DFT results

According to transition-state theory on r2SCAN+rVV10 (no better than guessing on published processes), the initial uptake of MoOCl4 with no inhibitor on bare Mo(110) versus amorphous SiO2 with 4.1 Si-CH3 per nm² (precursor at 10 Pa) (remark: this method missed its lab check on sticking probabilities; first steps on ideal surfaces, not a film's selectivity; one patch of a glass that a learned potential made; the limits are for a further step that takes 1 s or no time; the slab may have a lower form; this approach missed its lab check on selectivity; uptake on Mo(110) may be too high) has a lower limit of log10 of the uptake rate on Mo(110) over that on methylated SiO2 (250 °C) of 12.3, a lower limit of log10 of the uptake rate on Mo(110) over that on methylated SiO2 (400 °C) of 10.4, a lower limit of log10 of the uptake rate on Mo(110) over that on methylated SiO2 (550 °C) of 9.2, a upper limit of log10 of the uptake rate on Mo(110) over that on methylated SiO2 (250 °C) of 18.3, a upper limit of log10 of the uptake rate on Mo(110) over that on methylated SiO2 (400 °C) of 15.1 and a upper limit of log10 of the uptake rate on Mo(110) over that on methylated SiO2 (550 °C) of 14.2.